First-principles data

Within B3LYP-D4/C-PCM with no outer waters, [VOF₃(H₂O)₂] in water (singlet state, distorted octahedral geometry) is found to have a highest harmonic wavenumber of 3838 cm-1.